Calculated properties

Mg$_{6}$TiO$_{8}$ (Fm$\bar{3}$m); PET-OMat-S (machine-learned potential); longitudinal wave velocity of the polycrystalline aggregate 8.717 km s⁻¹; speed of sound (shear waves, polycrystal) 5.234 km s⁻¹; θ$_{D}$ from the mean sound velocity 791.7 K